DFT results

formula, space group, method, calculated band gap [eV]
cubic intermetallic In2Sn, "Fm-3m, no. 225", HSEsol, 0.00